Simulation summary

## CuHg2InS4 (Cm), -2.4% biaxial strain in the (100) plane
vdW-DF-C09 results
energy relative to the unstrained structure: 7.665 meV per atom
average in-plane normal stress (+ tensile, − compressive): -2.317 GPa

## CrV2WN4 (P-6m2), ε = +3% along [0001], all other strain components zero
PET-OMat-S (machine-learned potential) results
energy relative to the unstrained structure: 19.82 meV per atom
uniaxial stress (tension positive): 22.69 GPa

## SnBr2 (Pnma), [001] axis strained uniaxially by -1.5%
rev-vdW-DF2 results
energy relative to the unstrained structure: 0.270 meV per atom
uniaxial stress (tension positive): -0.182 GPa

## CuAuSn8 (C222), -0.8% isotropic strain within the (010) plane
SevenNet-l3i5 (machine-learned potential) results
energy relative to the unstrained structure: 0.459 meV per atom
average in-plane normal stress (+ tensile, − compressive): -0.362 GPa

## In5GaAl2N2P6 (Cm), -1% uniaxial strain along [001]
MACE-MPA-0 (machine-learned potential) results
energy relative to the unstrained structure: 0.670 meV per atom
uniaxial stress (tension positive): -0.992 GPa

## orthorhombic GeS (Pnma), +5.4% shear strain between [100] and [010]
rev-vdW-DF2 results
energy relative to the unstrained structure: 3.690 meV per atom
shear component of the stress tensor: 1.061 GPa

## 2H-WS2, +2.4% [1-100]/[0001] shear strain
GFN1-xTB (tight binding) results
remark: doubtful: it relaxed to a cell whose proportions differ from the given one's by over 8%
energy relative to the unstrained structure: 0.372 meV per atom
shear component of the stress tensor: 0.282 GPa

## RhCo6Pt (P4/mmm), -1.5% biaxial strain in the (100) plane
PBEsol results
remark: doubtful
energy relative to the unstrained structure: 4.799 meV per atom

## BaAg2SiO3Se (Cmm2), -2% isotropic strain within the (100) plane
r2SCAN results
energy relative to the unstrained structure: 4.097 meV per atom
average in-plane normal stress (+ tensile, − compressive): -1.875 GPa

## Ti3Te4 (R-3), under biaxial strain of +2% in the (0001) plane, other dimensions fixed
HSE06 results
remark: doubtful: the cell isn't fully relaxed
energy relative to the unstrained structure: 7.254 meV per atom
average in-plane normal stress (+ tensile, − compressive): 0.678 GPa

## BeHg4Te5 (I-4), +2.4% biaxial strain in the (001) plane, other dimensions held
r2SCAN results
energy relative to the unstrained structure: 10.04 meV per atom
average in-plane normal stress (+ tensile, − compressive): 1.978 GPa

## Pd (Fm-3m), +1.5% isotropic strain within the (111) plane
GFN1-xTB (tight binding) results
energy relative to the unstrained structure: 2.131 meV per atom
average in-plane normal stress (+ tensile, − compressive): 1.562 GPa

## CoPd5 (P-6m2), under biaxial strain of +1.6% in the (0001) plane, other dimensions fixed
SevenNet-0 (machine-learned potential) results
energy relative to the unstrained structure: 8.703 meV per atom
average in-plane normal stress (+ tensile, − compressive): 5.603 GPa

## HgInAs (C2/m), ε = +2.4% along [001], all other strain components zero
MACE-MPA-0 (machine-learned potential) results
remark: doubtful
energy relative to the unstrained structure: 2.384 meV per atom
uniaxial stress (tension positive): 1.075 GPa

## CdZn4O5 (I4/mmm), -1% biaxial strain in the (001) plane
MACE-MPA-0 (machine-learned potential) results
energy relative to the unstrained structure: 1.251 meV per atom
average in-plane normal stress (+ tensile, − compressive): -1.897 GPa

## Pd4Ag (R-3m), [11-20] axis strained uniaxially by -1%
PBEsol results
energy relative to the unstrained structure: 0.771 meV per atom
uniaxial stress (tension positive): -1.797 GPa

## ordered Mo0.75W0.25Te2 (Imm2), ε = -2.4% along [100], all other strain components zero
LDA results
energy relative to the unstrained structure: 6.731 meV per atom
uniaxial stress (tension positive): -3.821 GPa

## Cu4Ag3Sn3 (P3m1), -3% biaxial strain in the (0001) plane
SevenNet-l3i5 (machine-learned potential) results
energy relative to the unstrained structure: 10.64 meV per atom
average in-plane normal stress (+ tensile, − compressive): -2.944 GPa

## CF2OS (P21/c), -2.25% biaxial strain in the (010) plane, other dimensions held
rVV10 results
energy relative to the unstrained structure: 1.501 meV per atom
average in-plane normal stress (+ tensile, − compressive): -0.768 GPa

## Ga2Si2O7 (C2/m), -2.4% uniaxial strain along [001]
PET-OMat-S (machine-learned potential) results
energy relative to the unstrained structure: 4.375 meV per atom
uniaxial stress (tension positive): -5.251 GPa

## Fe2Co9Pd (P3m1), ε = +2% along [0001], all other strain components zero
EAM (force field) results
energy relative to the unstrained structure: 4.197 meV per atom
uniaxial stress (tension positive): 5.657 GPa

## ErP (Fm-3m), under biaxial strain of +3.6% in the (110) plane, other dimensions fixed
PET-OMat-S (machine-learned potential) results
remark: not the ground state
energy relative to the unstrained structure: 34.95 meV per atom
average in-plane normal stress (+ tensile, − compressive): 6.553 GPa

## In3PAsSb (Pm), -2.4% uniaxial strain along [100]
PET-MAD-S 1.6+D3(BJ) (machine-learned potential) results
energy relative to the unstrained structure: 3.411 meV per atom
uniaxial stress (tension positive): -1.557 GPa

## ε-FeSi, -3% isotropic strain within the (110) plane
PET-MAD-S 1.6 (machine-learned potential) results
energy relative to the unstrained structure: 28.51 meV per atom
average in-plane normal stress (+ tensile, − compressive): -14.61 GPa

## SrCaPd2Al4Si2 (C2), +1.2% isotropic strain within the (100) plane
PET-OMat-S (machine-learned potential) results
energy relative to the unstrained structure: 2.458 meV per atom
average in-plane normal stress (+ tensile, − compressive): 1.702 GPa

## Heusler Co2FeSi, +5.4% [001]/[110] shear strain
MACE-MPA-0 (machine-learned potential) results
energy relative to the unstrained structure: 15.35 meV per atom
shear component of the stress tensor: 8.230 GPa

## MnCo7 (Fm-3m), +1% isotropic strain within the (001) plane
PBEsol results
remark: doubtful
energy relative to the unstrained structure: 1.868 meV per atom

## ZrWN2 (P-6), under biaxial strain of -3% in the (0001) plane, other dimensions fixed
MACE-MPA-0 (machine-learned potential) results
energy relative to the unstrained structure: 41.95 meV per atom
average in-plane normal stress (+ tensile, − compressive): -22.67 GPa

## stannite Cu2CdGeSe4 (I-42m), -4.5% isotropic strain within the (100) plane
r2SCAN results
energy relative to the unstrained structure: 21.45 meV per atom
average in-plane normal stress (+ tensile, − compressive): -3.310 GPa

## In2Ga3As2Sb3 (R3m), +1.6% biaxial strain in the (0001) plane
PBEsol results
energy relative to the unstrained structure: 4.626 meV per atom
average in-plane normal stress (+ tensile, − compressive): 1.644 GPa

## K2CuAuCl6 (I4/mmm), +1.5% isotropic strain within the (001) plane
SevenNet-0 (machine-learned potential) results
energy relative to the unstrained structure: 0.746 meV per atom
average in-plane normal stress (+ tensile, − compressive): 0.253 GPa

## Y2C3N6 (C2/m), -1.2% biaxial strain in the (001) plane
PET-OMat-S (machine-learned potential) results
energy relative to the unstrained structure: 1.809 meV per atom
average in-plane normal stress (+ tensile, − compressive): -1.933 GPa